DFT results

According to r2SCAN+rVV10, the reaction FC6H4NH2 → C6H5FN* + H* (by C-H scission) on Ru (0001), bare (surface cell area 1.01 nm²) (remark: not checked against measurements) has a ΔE$_{rxn}$ (separated reactants → adsorbed products) of -3.09 eV.
According to PBEsol on r2SCAN+rVV10 geometries, Mg in place of Zn at the 180° domain wall on (21-30) in wurtzite ZnO (an IDB* with a kink every 2½ cells, whose step moves those kinks, charge 0, one defect per 89 Å² of wall) (remark: not checked against measurements) has an E$_{a}$ for the wall step through the defect, easier direction of 0.484 eV, a domain-wall step barrier through the defect, harder direction of 0.484 eV, an overall barrier to wall passage through the defect, lower-barrier direction of 0.494 eV, a highest overall energy barrier for domain-wall motion past the defect in the harder direction of 0.495 eV and an intrinsic domain-wall motion barrier (no defect) for the same wall area of 0.482 eV.
At the HSE06 hybrid DFT level, Ca on Zr's site in monoclinic ZrO2 (P21/c) (net spin 1 μB at charge -1 and 0 μB at charge -2) (remark: one charge is never the lowest (negative U)) shows a charge-state transition level (−/2−) referenced to the VBM of 0.88 eV and a charge-state transition level (−/2−) under the CBM of 4.41 eV.
At the scalar-relativistic r2SCAN level, a two-atom system of uncharged Na and As in free space (lowest-energy state found, with respect to the isolated atoms) (remark: not checked against measurements) shows an interatomic potential energy U(r) at r = 0.5 Å of 734.3 eV, an interatomic potential energy U(r) at r = 0.6 Å of 432.7 eV, an interatomic potential energy U(r) at r = 0.7 Å of 258.6 eV, an interatomic potential energy U(r) at r = 0.8 Å of 153.5 eV, an interatomic potential energy U(r) at r = 0.9 Å of 93.07 eV and an interatomic potential energy U(r) at r = 1 Å of 58.40 eV.
According to r2SCAN meta-GGA, polar o-Hf$_{0.5}$Zr$_{0.5}$O$_{2}$ with 3.12% of the cations replaced by Sr and 1.56% of the O sites left vacant as compensation (one Zr$_{16}$Hf$_{15}$SrO$_{63}$ quasi-random supercell as a single-domain (111) film, equibiaxial strain of +3%, Voigt axes set with 1 on the long axis and 3 on the polarization vector counted from the fluorite structure) (remark: not checked against measurements) has a piezoelectric tensor element e31 of -4.01 C/m2, a piezoelectric tensor element e32 of -2.70 C/m2, a piezoelectric tensor element e15 of -0.63 C/m2 and a piezoelectric tensor element e24 of 0.63 C/m2.
At the DD-PBE0 level, self-trapped holes (a peroxide at charge +2) in amorphous In-Ga-Zn oxide (In:Ga:Zn = 1:4:1) (on atoms within a few Å of an O site at the top of the valence band, originally bonded to Ga at 1.82 Å, Zn at 2.00 Å, In at 2.12 Å) (remark: a learned potential made the glass; not checked against measurements, and a related check on crystals missed; a single hole may be bound too weakly; one site in one model) shows a charge-state transition level (2+/+) under the CBM of 2.72 eV, a charge-state transition level (+/0) under the CBM of 2.91 eV, a charge-state transition level (2+/+) referenced to the VBM of 1.24 eV and a charge-state transition level (+/0) referenced to the VBM of 1.05 eV.
At the HSE06 on r2SCAN geometries level, an O atom (bonded to 1 Ga and 2 Zn; to 1 Ga and 3 Zn without the defect; 2.95 Å from the defect) at an O vacancy holding one H (charge +1; as H on metal; the missing O was bonded to 2 Ga and 1 Zn; nearest metals Zn at 1.9 Å, Ga at 2.1 Å, Ga at 2.2 Å, Ga at 3.2 Å and Zn at 3.2 Å) in Ga-Zn-O in the amorphous phase (Ga:Zn at. ratio 1:1) (remark: such values missed their lab check; a learned potential made the glass) shows a ¹⁷O NMR quadrupolar coupling parameter C_Q of 4.60 MHz.
At the ωB97X-D3(BJ) level, gaseous SO (name: sulfur monoxide) shows a distance between S and O of 1.480 Å.
At the HSE06 on r2SCAN geometries level, a Zn atom (bonded to 4 O; 3.37 Å from the defect) at interstitial H (charge +1; as a hydroxyl; nearest metals In at 2.5 Å, In at 2.6 Å, In at 2.7 Å, Zn at 2.9 Å and Ga at 3.2 Å) in amorphous InGaZnO4 of low density (4.75 g/cm³) (remark: such values missed their lab check; a learned potential made the glass) shows a ⁶⁷Zn quadrupolar coupling constant C_Q of 27.4 MHz.
According to LAK on r2SCAN geometries, Ge-doped InAs (F-43m, 2.8×10²⁰ cm⁻³, 1.56% of In sites substituted) (neutral dopants in a periodic supercell, lattice constants fixed at the undoped r2SCAN+rVV10 values, without SOC) (remark: not checked against measurements; the sampled k-points may miss some valleys) has a Fermi level relative to the conduction band minimum of the undoped host at the same electron concentration with a jellium background of 1.072 eV.
At the r2SCAN with spin–orbit coupling level, CrB-type YGe (after r2SCAN structural relaxation, unit cell with c < a < b) shows a specific Sharvin conductance, (001) plane of 0.678 ×10¹⁵ S/m², a specific Sharvin conductance, (100) plane of 0.172 ×10¹⁵ S/m², a specific Sharvin conductance, (010) plane of 0.272 ×10¹⁵ S/m², a specific Sharvin conductance, (110) plane of 0.196 ×10¹⁵ S/m², a specific Sharvin conductance, (101) plane of 0.509 ×10¹⁵ S/m² and a specific Sharvin conductance, (011) plane of 0.640 ×10¹⁵ S/m².
At the HSE06 hybrid DFT level, a Si vacancy near the heterointerface of Si$_{0.75}$Ge$_{0.25}$ coherently grown on Si(001) (depth 2.0 Å in Si (interface 1), site coordinated by 4 Si) (remark: one site in one model) shows a net magnetic moment (spin only) in charge state +1 of 1 Bohr magnetons, a minimum Si–Si distance across the vacancy (q = +1) of 2.96 Å and a max. Hirshfeld spin per atom (Si, q = +1) of 0.44 Bohr magnetons.
According to r2SCAN+rVV10, tetragonal (P42/nmc) Hf0.5Zr0.5O2 with Zn on 9.38% of the cation sites and compensating vacancies on 4.69% of the O sites (stress-free, one quasi-random Zr15Hf14Zn3O61 cell) (remark: not checked against measurements; the tetragonal cell is distorted, and is tetragonal only on average) has a shortest pseudocubic lattice parameter of 5.061 Å, an intermediate pseudocubic lattice constant of 5.108 Å and a largest pseudocubic lattice parameter of 5.123 Å.
At the r2SCAN meta-GGA level, wurtzite AlN with Y on 33.3% of the cation sites ((0001) film at +3% biaxial strain, one quasi-random Al32Y16N48 cell) (remark: the same calculation in r2SCAN+rVV10 missed its lab check) shows a k_t² of 18.6 %.
At the RPBE on rescaled r2SCAN geometries level, an isolated 1.75 nm thick (0001) slab of MoP (molybdenum monophosphide) (P$\bar{6}$m2, no. 187) (11 atomic layers, symmetric P termination) (remark: this method missed its lab check on elements' work functions) shows a work function Φ of 5.42 eV.
According to RPBE + transition-state theory with r2SCAN vibrations, a native Al interstitial in LaAl$_{2}$ (Fd$\bar{3}$m, no. 227) (remark: the same calculation in r2SCAN missed its lab check on diffusion in compounds; the barrier is too low for transition-state theory) has a log10 of the defect diffusion coefficient in cm²/s at 300 °C of -3.8.
According to transition-state theory on r2SCAN+rVV10, (cyclopentadienyl)tris(dimethylamido)hafnium adsorbed on a full inhibitor layer of ethanethiol (bound by EtSH → C2H5S* + ½ H2; 6.1 per nm²), less one molecule per cell, on bare Cu(111) (1.48 nm² cell) (remark: not checked against measurements; with estimated vibrations) has a k$_{B}$ T² d ln k$_{des}$/dT for molecular desorption at 250 °C of 0.67 eV, a log₁₀ of the Arrhenius prefactor for desorption of the intact molecule, in s⁻¹, at 250 °C of 19.1, a log10(k$_{des}$/s⁻¹) for molecular desorption at 150 °C of 11.1 and a log10(k$_{des}$/s⁻¹) for molecular desorption at 250 °C of 12.7.
At the ωB97M-V//ωB97X-D3(BJ) level, the gas-phase dissociation ZnMe(OEt)⁻ → ZnMe⁻ + OEt (remark: not checked against measurements; a structure keeps a stray imaginary mode; the ion is at best metastable) shows a dissociation energy at 0 K of 2.69 eV.
At the r2SCAN ΔSCF on HSE06+D3(BJ) geometries level, an O atom (bonded to 3 Al at 1.72 to 1.82 Å; 2.4 Å from the defect's centre; 2.6 Å into the amorphous Al2O3 from the interface) at an O dangling bond (backed by one Al) (charge -1; 1.3 Å into the amorphous Al2O3 from the interface) in a stack of a-Al$_{2}$O$_{3}$/ML-MoS$_{2}$ (remark: atoms' shifts narrowly missed their lab check; one small model of the interface) shows an E$_{B}$ − ⟨E$_{B}$⟩ for O 1s (average taken inside the amorphous Al$_{2}$O$_{3}$ without the defect) of -0.11 eV.
According to BEEF-vdW on rescaled rev-vdW-DF2 geometries, platinum incorporated at one Si lattice site 1.5 Å beneath the IrSi(011) surface (Si-terminated) (c > a > b cell setting) (remark: the same calculation in rev-vdW-DF2 missed its lab check on pure metals; reference state: a whole plane shifted sideways, so it may depend on the slab's size) has an E$_{seg}$ (vs. equivalent site 4.5 Å deep, negative when this site is preferred) of -0.53 eV.
According to r2SCAN+rVV10//rev-vdW-DF2, N(CH$_{3}$)$_{2}$ adlayer on the Al-terminated Al$_{3}$Ti (110) facet (supercell area of 1.4 nm²) (remark: not checked against measurements) has a coverage-dependent average formation energy per adsorbate, θ = 0.7 nm⁻², relative to CH$_{4}$, NH$_{3}$ and H$_{2}$ in the gas phase of 0.95 eV, a coverage-dependent average formation energy per adsorbate, θ = 1.4 nm⁻², relative to CH$_{4}$, NH$_{3}$ and H$_{2}$ in the gas phase of 0.95 eV, a coverage-dependent average formation energy per adsorbate, θ = 2.1 nm⁻², relative to CH$_{4}$, NH$_{3}$ and H$_{2}$ in the gas phase of 0.98 eV, a coverage-dependent average formation energy per adsorbate, θ = 2.9 nm⁻², relative to CH$_{4}$, NH$_{3}$ and H$_{2}$ in the gas phase of 1.04 eV, a coverage-dependent average formation energy per adsorbate, θ = 3.6 nm⁻², relative to CH$_{4}$, NH$_{3}$ and H$_{2}$ in the gas phase of 1.10 eV and a coverage-dependent average formation energy per adsorbate, θ = 4.3 nm⁻², relative to CH$_{4}$, NH$_{3}$ and H$_{2}$ in the gas phase of 1.16 eV.
At the PBEsol (partly with r2SCAN force constants) + T-matrix and Boltzmann transport level, an Al-on-Zn substitution in wurtzite zinc monoxide (charge state +1, free-carrier scattering neglected, defect concentration 1 × 10²⁰ cm⁻³, directionally averaged) (remark: the same calculation in r2SCAN missed its lab check on dopants that give free carriers; the defect's scattering is probably a little low) shows a κ$_{lat}$ at 300 K with boundary scattering (L = 20 nm) of 9.18 W/m·K, a κ$_{lat}$ at 300 K with boundary scattering (L = 100 nm) of 17.4 W/m·K and a κ$_{lat}$ at 300 K with boundary scattering (L = 1000 nm) of 28.6 W/m·K.
According to HSE06 on r2SCAN geometries, a Zn atom (bonded to 4 O at 1.96 to 2.10 Å) in amorphous phase of In-Ga-Zn-O with 3:1:2 cation stoichiometry (quenched structure 4, no defects) (remark: such values missed their lab check; a learned potential made the glass) has a ⁶⁷Zn quadrupolar coupling constant C_Q of -23.5 MHz.
According to r2SCAN+rVV10, the reaction Bi (second layer) + Si (top layer) → Bi (top layer) + Si (second layer) (direct exchange between the top two layers; the two bonded atoms swap places directly, with no adatom or vacancy to help) on biaxially strained (−3.0%) clean Si(001)-(2×1) (2.22 nm² supercell) (remark: not checked against measurements) has a Δ$_{r}$E of -1.80 eV.